Relaxed structures from a DFT study of a Ga vacancy near the interface of SiO2 on the polar faces of Al0.25Ga0.75N

They can include metastable forms and reference structures, such as a clean host or a free molecule. Learned potentials proposed many of the starting structures, and made any amorphous part.

A periodic cell (Al40Ga117H12N150O146Si66, net moment 1 μB), relaxed in HSE06:
531
Lattice="11.0371 11.4701 0 -11.9201 11.4701 0 0.8757 -0.6175 24.9292" pbc="T T T"
N -9.167 8.838 0.436
N -2.988 7.192 0.52
N 2.297 8.842 0.46
N -3.424 18.642 0.464
N -6.863 11.06 0.606
N 4.618 11.053 0.602
N -2.088 4.163 0.692
N 3.284 5.713 0.718
N 0.15 6.451 0.71
N -6.053 7.925 0.705
N 5.418 7.918 0.685
N -2.524 15.62 0.693
N -5.69 16.353 0.743
N 2.857 17.182 0.724
N -0.276 17.914 0.699
N 1.019 3.39 0.847
N 7.777 10.303 0.833
N -10.043 11.88 0.85
N 5.797 16.362 0.762
N -1.165 21.028 0.827
N -1.12 1.131 0.93
N -0.732 9.561 0.87
N -3.709 10.323 0.872
N 1.427 11.876 0.895
N -4.706 13.366 0.888
N 6.77 13.37 0.88
N 0.587 14.857 0.866
N -1.557 12.606 0.959
N -7.801 14.152 0.954
N 3.683 14.162 0.977
Ga -7.388 9.29 1.228
Ga 4.09 9.289 1.221
Ga -3.9 16.873 1.237
Ga -1.629 19.177 1.217
Ga -0.335 4.699 1.338
Ga -3.458 5.414 1.269
Ga 1.911 7.03 1.268
Ga -1.195 7.713 1.26
Ga -4.27 8.513 1.338
Ga 7.216 8.495 1.29
Al -10.425 10.056 1.261
Al 1.042 10.059 1.303
Ga 6.349 11.546 1.349
Ga -8.189 12.306 1.326
Ga 3.295 12.313 1.325
Ga -0.77 16.167 1.337
Ga 1.482 18.503 1.261
Al 0.584 1.646 1.448
Ga 2.774 3.966 1.418
Al 5.008 6.162 1.371
Al 9.48 10.845 1.418
Ga -5.142 11.55 1.379
Ga -2.921 13.861 1.427
Ga 8.558 13.864 1.403
Ga 2.338 15.444 1.438
Al 4.574 17.641 1.394
Al -2.004 10.854 1.456
Al 0.142 13.122 1.485
Ga -6.027 14.632 1.5
Ga 5.457 14.64 1.518
N -1.23 7.715 3.237
N 7.137 8.47 3.238
N -7.388 9.211 3.23
N 4.084 9.217 3.219
N 1.077 9.975 3.222
N -3.91 16.906 3.23
N 1.514 18.47 3.248
N -1.666 19.178 3.195
N 0.644 21.438 3.183
N 0.609 1.632 3.312
N -0.333 4.686 3.283
N -3.468 5.45 3.258
N 4.981 6.205 3.271
N 1.949 7.004 3.255
N -4.343 8.48 3.284
N -2.061 10.784 3.329
N 9.425 10.782 3.291
N -5.173 11.543 3.324
N 6.311 11.552 3.298
N -8.216 12.305 3.292
N 3.264 12.321 3.301
N 0.164 13.107 3.347
N 8.508 13.874 3.345
N -0.772 16.149 3.283
N 4.546 17.683 3.294
N 2.784 3.987 3.351
N -2.972 13.861 3.371
N -6.038 14.66 3.412
N 5.444 14.674 3.428
N 2.345 15.462 3.37
Al 5.4 7.976 3.849
Ga -1.155 20.958 3.842
Ga 1.005 3.427 3.934
Ga -2.112 4.206 3.924
Al 3.235 5.735 3.901
Ga 0.14 6.473 3.879
Ga -2.995 7.219 3.922
Al -6.077 7.977 3.898
Al 2.361 8.746 3.881
Ga -0.726 9.495 3.883
Ga -3.845 10.264 3.945
Ga 7.637 10.261 3.889
Ga -6.932 10.998 3.938
Ga 4.551 11.012 3.914
Ga -9.995 11.777 3.873
Ga 1.49 11.792 3.891
Ga -1.619 12.577 3.945
Ga 9.857 12.586 3.902
Ga -7.829 14.109 3.939
Ga -2.55 15.671 3.919
Al -5.628 16.431 3.908
Al 5.853 16.442 3.944
Al 2.801 17.211 3.921
Ga -0.294 17.941 3.863
Ga -3.429 18.679 3.87
Al 1.922 20.213 3.878
Ga -4.744 13.326 3.977
Ga 6.744 13.339 3.966
Ga 3.656 14.125 3.963
Ga 0.571 14.905 3.958
N 3.193 5.734 5.805
N -6.092 8.005 5.815
N 5.377 8.009 5.76
N 2.368 8.72 5.806
N -0.75 9.504 5.836
N 7.581 10.291 5.842
N -10.022 11.777 5.819
N 1.465 11.8 5.841
N 9.834 12.572 5.833
N -5.64 16.42 5.804
N 5.845 16.434 5.84
N 2.761 17.207 5.82
N -0.288 17.9 5.831
N -3.438 18.695 5.822
N 1.927 20.179 5.797
N -1.181 20.96 5.79
N 0.957 3.43 5.864
N -2.076 4.21 5.869
N 0.149 6.439 5.853
N -3 7.243 5.878
N -3.896 10.295 5.904
N -6.922 10.973 5.902
N 4.559 10.996 5.88
N -1.635 12.551 5.883
N -4.78 13.28 5.915
N 6.711 13.302 5.899
N -7.852 14.093 5.873
N 3.634 14.116 5.905
N 0.526 14.905 5.89
N -2.516 15.664 5.869
Ga 0.573 1.602 6.436
Ga 2.742 3.932 6.448
Al -0.334 4.68 6.447
Al 1.891 6.963 6.415
Al 4.106 9.238 6.431
Ga 1.021 10.013 6.444
Ga 9.39 10.768 6.401
Ga -2.982 13.838 6.432
Ga 8.504 13.86 6.439
Al 1.453 18.428 6.426
Ga -1.651 19.183 6.424
Ga 0.587 21.457 6.45
Ga -3.44 5.453 6.532
Ga 4.968 6.231 6.478
Ga -1.215 7.727 6.467
Ga 7.138 8.492 6.462
Al -7.389 9.215 6.484
Ga -2.103 10.758 6.497
Al -5.208 11.524 6.513
Al 6.29 11.545 6.458
Ga -8.26 12.281 6.481
Ga 3.228 12.309 6.483
Ga 0.138 13.089 6.474
Ga -6.08 14.633 6.472
Ga 5.418 14.649 6.505
Ga 2.306 15.43 6.499
Al -0.771 16.155 6.45
Ga -3.887 16.916 6.483
Ga 4.52 17.698 6.549
Ga -4.346 8.506 6.554
N -0.343 4.645 8.331
N 1.888 6.938 8.319
N 4.135 9.208 8.344
N 9.368 10.756 8.328
N 6.276 11.561 8.348
N -3.003 13.806 8.345
N -0.797 16.115 8.333
N 1.437 18.38 8.307
N 0.584 1.555 8.37
N 2.766 3.885 8.388
N -1.246 7.749 8.412
N 7.084 8.459 8.428
N -7.376 9.152 8.384
N 1.025 10.063 8.406
N -5.237 11.542 8.421
N -8.308 12.32 8.423
N 3.19 12.348 8.45
N 0.156 13.045 8.423
N 8.489 13.85 8.354
N -6.128 14.663 8.428
N 2.321 15.385 8.444
N -3.955 16.883 8.442
N -1.703 19.192 8.361
N 0.573 21.493 8.416
N -3.491 5.434 8.485
N 5.005 6.224 8.473
N -4.386 8.501 8.543
N -2.121 10.736 8.458
N 5.379 14.684 8.464
N 4.553 17.68 8.541
Ga 0.074 6.437 8.926
Ga 2.345 8.733 8.904
Ga 9.808 12.551 8.932
Al -7.867 14.093 8.948
Ga -2.572 15.589 8.932
Ga 0.981 3.356 9.011
Ga -2.112 4.149 9.022
Ga 3.226 5.651 9.014
Ga 7.603 10.265 8.966
Ga 4.534 11.014 8.984
Al -10.042 11.795 8.968
Al 1.454 11.814 8.993
Ga -1.66 12.555 8.965
Ga -4.786 13.336 8.98
Ga 6.728 13.359 9.005
Al 3.634 14.151 8.979
Ga -0.344 17.922 8.957
Ga -3.458 18.688 9.04
Ga 1.876 20.123 9.016
Ga -1.239 20.969 8.982
Ga -3.008 7.225 9.124
Al 5.377 7.983 9.122
Ga -0.738 9.505 9.069
Ga -3.928 10.318 9.14
Ga -6.999 10.951 9.103
Ga 0.538 14.87 9.055
Al -5.678 16.383 9.087
Al -6.111 7.967 9.189
Al 5.831 16.411 9.17
Ga 2.743 17.168 9.162
N 0.117 6.458 10.844
N 2.345 8.644 10.85
N 9.779 12.558 10.832
N -7.905 14.087 10.808
N 3.609 14.163 10.842
N -2.628 15.502 10.85
N -0.396 17.911 10.839
N -2.083 4.077 10.94
N 7.618 10.262 10.882
N -10.098 11.8 10.891
N 1.475 11.824 10.929
N -1.637 12.577 10.872
N 6.786 13.348 10.937
N -4.647 13.595 10.886
N -1.253 20.994 10.945
N 0.94 3.267 10.953
N 3.159 5.671 10.999
N -7.24 10.817 10.966
N 4.493 10.991 10.976
N 0.453 14.82 11.025
N -3.481 18.662 11.007
N 1.741 19.993 10.959
N -2.961 7.209 11.061
N -6.164 7.993 11.146
N 5.297 8.051 11.113
N -0.623 9.528 11.063
N -5.684 16.367 11.065
N 5.85 16.386 11.134
N 2.668 17.167 11.142
Al 1.837 6.908 11.158
N -3.715 10.24 11.151
Ga -8.249 12.286 11.305
Ga 3.265 12.392 11.308
Ga 0.563 21.439 11.274
Ga -3.836 16.843 11.411
Al 0.465 1.497 11.496
Ga -0.311 4.64 11.508
Ga 1.18 10.015 11.535
Ga 9.358 10.804 11.479
Ga 6.305 11.574 11.515
Al 0.093 13.031 11.505
Al 8.535 13.803 11.538
Ga -0.912 16.161 11.461
Ga 2.688 3.824 11.645
Al 3.922 9.309 11.642
Ga -1.912 10.825 11.56
Al -2.914 13.784 11.559
Ga -6.185 14.496 11.599
Ga 5.387 14.543 11.598
Ga -3.333 5.377 11.704
Ga -1.168 7.697 11.743
Ga -4.329 8.418 11.73
Ga 7.154 8.524 11.651
Al -7.634 9.187 11.693
Ga 2.25 15.343 11.738
Al 1.217 18.275 11.743
Ga -1.68 19.154 11.695
Ga 4.914 6.198 11.766
Ga 4.464 17.649 11.863
O -4.406 11.1 12.146
O -1.805 16.825 12.969
O 0.189 0.9 13.105
O 2.718 9.778 13.087
O -0.156 12.478 13.132
O -6.601 13.548 13.118
O 4.973 13.607 13.13
H 2.74 3.771 13.168
O -0.019 5.151 13.222
O 8.839 13.568 13.231
H 2.259 15.042 13.247
H -1.55 19.526 13.18
H -0.942 7.854 13.255
O -8.459 9.197 13.262
O 6.439 11.251 13.264
O -2.595 13.679 13.255
O -2.684 5.351 13.396
O 7.552 8.833 13.41
O 0.62 17.745 13.362
O -3.957 8.916 13.473
O 4.989 6.04 13.589
O -2.297 11.121 13.646
Si -3.89 10.495 13.66
O 9.047 11.013 13.717
O 4.58 17.647 13.701
Si 9.843 12.521 13.924
Si -1.544 12.672 13.926
Si 7.495 10.32 14.014
Si -0.72 17.212 14.124
Si -1.291 5.265 14.193
O 3.569 7.91 14.628
Si -6.532 14.038 14.641
O -5.298 15.131 14.626
Si 3.069 9.429 14.688
Si 5.131 13.843 14.711
Si 4.229 6.469 14.942
Si -8.241 9.253 14.854
O 6.251 15.007 14.921
O 4.287 10.406 15.004
O -7.222 10.505 14.984
O -4.648 11.006 14.965
O -0.606 15.825 14.962
O -7.978 14.579 15.083
O -1.2 3.996 15.189
O -1.192 6.552 15.21
O 3.677 14.257 15.246
Si 3.959 17.835 15.178
O -1.368 18.264 15.18
O 2.963 5.485 15.255
O -0.75 1.463 15.424
O -7.666 7.853 15.359
O -1.127 13.185 15.396
O 2.765 16.725 15.383
O 1.298 3.273 15.548
O 6.929 10.343 15.537
O 5.581 12.594 15.625
O -3.814 17.222 15.559
O -6.21 12.862 15.703
Si 2.755 3.952 15.761
O -9.535 9.52 15.799
O 1.892 9.534 15.789
Si -6.06 11.265 15.769
Si -0.252 2.943 15.929
Si 5.486 11.017 15.901
O 1.208 14.429 15.926
Si -0.393 14.561 15.93
Si -4.488 15.753 15.876
Si 2.626 15.214 15.964
O -3.432 5.535 16.071
Si -2.661 18.256 16.136
O 5.2 6.609 16.272
Si 6.985 15.502 16.262
Si -2.291 6.668 16.373
O 8.845 8.346 16.411
O -3.399 14.71 16.44
O -6.053 6.313 16.463
O -2.713 8.245 16.533
O -0.493 9.726 16.694
O -0.88 21.26 16.691
O 8.008 14.392 16.828
O -5.623 15.87 17.028
Si 1.04 9.444 17.177
Si 0.638 20.9 17.158
O 2.992 3.943 17.338
Si 9.588 9.464 17.334
O -6.173 10.739 17.287
Si -1.95 9.418 17.356
O 5.059 10.689 17.417
O -1.033 14.761 17.419
O -0.55 3.024 17.533
O -2.909 10.72 17.547
O 2.973 15.315 17.514
O 5.881 15.606 17.451
Si 5.79 5.825 17.591
O 8.674 10.773 17.643
O -2.274 17.696 17.603
O -1.709 6.27 17.832
Si -5.569 5.644 17.865
Si -2.594 14.562 17.851
O 0.69 19.446 17.924
O 1.163 8.011 17.968
Si -2.067 2.931 18.133
O -9.866 10.559 18.215
O 1.555 10.602 18.209
O 7.115 6.387 18.388
O -2.824 13.131 18.546
O 4.598 5.624 18.649
O -4.251 6.243 18.636
Si 3.269 4.691 18.716
Si -3.304 17.307 18.791
O -1.967 20.387 18.819
O -1.563 8.982 18.866
Si -6.352 11.129 18.858
Si -3.321 11.63 18.859
O -3.166 15.687 18.884
Si 2.944 16.157 18.864
O 1.639 17.107 18.937
O 4.262 17.102 18.938
Si -2.724 5.773 18.997
Si 5.101 11.142 18.968
Si 8.196 11.552 19.008
O -7.328 12.42 19.014
O 8.786 13.047 18.973
O -2.498 4.169 19.097
O 2.018 5.659 19.051
O -4.872 11.62 19.247
O 6.619 11.586 19.231
O 4.178 12.464 19.185
Si 1.546 7.178 19.334
Si 1.092 18.593 19.263
O 3.533 3.473 19.728
O -6.871 9.829 19.717
Si -10.099 11.142 19.717
Si 1.378 11.159 19.735
O 2.198 1.236 19.882
O 4.647 9.841 19.852
O 1.745 12.72 19.918
O 2.806 7.939 19.99
Si -8.231 13.363 19.997
O 3.02 14.983 19.955
O 2.301 19.405 19.956
O 11.333 10.847 20.129
Si 3.219 13.392 20.127
Si 10.091 9.824 20.163
Si -1.424 9.925 20.178
O -0.13 10.87 20.183
O -2.635 10.979 20.177
O -2.824 17.962 20.179
O 8.79 10.754 20.29
O -0.168 18.333 20.283
O -2.309 6.476 20.376
O 0.304 7.048 20.392
Si -8.052 9.209 20.677
Si 3.437 9.22 20.743
O -9.157 10.383 20.788
O 2.315 10.379 20.791
Si -1.587 18.576 21.025
Si -1.114 7.226 21.15
O -1.381 8.816 21.338
O -1.706 20.168 21.292
O -7.498 13.366 21.43
O 3.897 13.373 21.585
O -6.123 11.208 22.114
O 5.374 11.238 22.129
O -7.763 8.702 22.208
O 3.701 8.74 22.283
O -1.788 17.919 22.528
Si -6.659 12.637 22.577
O -1.246 6.573 22.668
Si 4.816 12.635 22.654
O 5.36 4.205 23.231
O 1.621 7.311 23.232
O -5.307 8.646 23.198
O 6.19 8.634 23.177
O 4.948 15.695 23.224
O 1.194 18.773 23.211
O 0.01 4.284 23.297
O 2.759 4.708 23.346
O -0.428 15.759 23.308
O 2.344 16.168 23.347
O -1.277 1.93 23.391
O -2.685 4.125 23.383
O -4.035 6.279 23.41
O -5.473 13.416 23.366
O -1.698 13.396 23.384
O 5.997 13.424 23.435
O -3.129 15.577 23.391
O -4.502 17.732 23.382
O 1.54 0.867 23.502
O 4.687 6.618 23.54
O 8.78 8.33 23.524
O 1.118 12.354 23.537
Si 2.321 19.858 23.511
O -2.741 8.358 23.582
Si 2.729 8.401 23.56
O -9.424 9.864 23.647
Ga -5.451 10.382 23.557
Ga 6.029 10.365 23.552
O 10.342 10.354 23.631
O -3.71 10.926 23.599
O 7.771 10.906 23.585
O 4.259 18.094 23.553
Si -2.939 18.213 23.641
Ga 1.198 5.586 23.682
Si -2.484 6.782 23.708
O 1.996 9.865 23.691
O -1.137 10.361 23.679
O -7.807 12.17 23.7
Ga -4.896 15.186 23.722
Ga 6.596 15.204 23.744
Ga 0.787 17.044 23.676
Si -1.265 3.474 23.803
Si 4.208 5.084 23.845
Si 6.165 7.228 23.839
O 3.701 12.099 23.783
Si -1.7 14.937 23.805
Ga -0.204 0.598 23.879
Si -5.3 7.238 23.857
Ga -0.63 12.075 23.909
Si 3.789 16.555 23.85
Si 8.872 9.848 23.994
Si -2.614 9.874 24.037
Si -9.193 11.419 24.017
Si 2.277 11.41 24.068
H -0.344 20.51 24.737
H 1.92 2.756 24.753
H 0.088 9.045 24.781
H -3.863 12.708 24.794
H 7.595 12.73 24.786
H 1.493 14.206 24.773
H -6.838 13.562 24.87
H 4.663 13.586 24.896
